Within DFT-LDA, C₂Si₅Sn (space group Pmm2) (applied [010]–[100] shear of +5.4%) is found to have a N(E) within ~0.2 eV of E_F of 0.301 states/eV per atom. Within hybrid DFT (HSE06), Ta2Nb2CN (space group P3m1) is found to have a N(E) within ~0.2 eV of E_F of 0.309 states/eV per atom. Within PBEsol+SOC, CoMn (space group P3m1) (+2.4% (101̄0) biaxial strain) is found to have a N(E) within ~0.2 eV of E_F of 1.389 states/eV per atom, a largest local spin magnetic moment μ_spin of 1.361 Bohr magnetons and a maximum absolute site-resolved orbital moment m_orb of 0.061 Bohr magnetons. AuIn₂Ni₂ (space group P3m1) (under 16 GPa) was studied in DFT (r2SCAN), where its N(E) within ~0.2 eV of E_F equals 0.450 states/eV per atom. Within DFT (PBEsol), A15 AuTa₃ (-1.2% uniaxial strain parallel to [110]) is found to have a N(E) within ~0.2 eV of E_F of 1.451 states/eV per atom, a strain-induced change in total energy of 0.848 meV/atom and a uniaxial stress (tension positive) of -1.675 GPa. Within revTPSS, NbRu₄Ta₃ (space group I4/mmm) (+1.6% uniaxial strain parallel to [110]) is found to have a N(E) within ~0.2 eV of E_F of 0.858 states/eV per atom. Within DFT (r2SCAN), AlNbNiTa (space group F4̄3m) (at the lattice parameters of TaMoNiAl) is found to have a N(E) within ~0.2 eV of E_F of 1.321 states/eV per atom, an average band velocity magnitude at E_F of 2.315 10⁵ m/s, a Voigt–Reuss–Hill shear modulus of 33.90 GPa, a Young's modulus (Voigt–Reuss–Hill average) of 96.23 GPa, an elastic stiffness c11 of 240.6 GPa and an elastic stiffness c12 of 177.7 GPa. Pd₅Re (space group Cmmm) was studied in optPBE-vdW, where its N(E) within ~0.2 eV of E_F equals 0.993 states/eV per atom. Within DFT (r2SCAN), AsCo₅Ga (space group P4/mmm) is found to have a N(E) within ~0.2 eV of E_F of 0.895 states/eV per atom, an electron spin polarization in an energy window around E_F of -48.66 % and a largest local spin magnetic moment μ_spin of 2.031 Bohr magnetons. Within vdW-DF-cx, In2Cu3SnSb3 (space group Cm) (+1.5% uniaxial strain along [010]) (remark: doubtful) is found to have a N(E) within ~0.2 eV of E_F of 0.453 states/eV per atom. Within HSEsol+SOC, Ca2PdAu3Ga2 (space group P3m1) is found to have a N(E) within ~0.2 eV of E_F of 0.404 states/eV per atom. WAg (space group Pm-3m) (at 9 GPa) was studied in DFT (PBEsol), where its N(E) within ~0.2 eV of E_F equals 1.185 states/eV per atom and its average band velocity magnitude at E_F equals 4.031 10⁵ m/s. Within HLE17, SrPdFeAl5 (space group Imm2) is found to have a N(E) within ~0.2 eV of E_F of 0.387 states/eV per atom, an electron spin polarization in an energy window around E_F of -24.72 % and a largest local spin magnetic moment μ_spin of 2.337 Bohr magnetons. CoGe₂V₅ (space group P4̄m2) (at the lattice parameters of V₅CoSi₂) was studied in DFT (PBEsol), where its N(E) within ~0.2 eV of E_F equals 0.755 states/eV per atom. Ag₃Nb₅ (space group Cmm2) was studied in hybrid DFT (HSE06), where its N(E) within ~0.2 eV of E_F equals 0.672 states/eV per atom. Br₆InTi (space group R3̄) was studied in WC, where its N(E) within ~0.2 eV of E_F equals 0.334 states/eV per atom.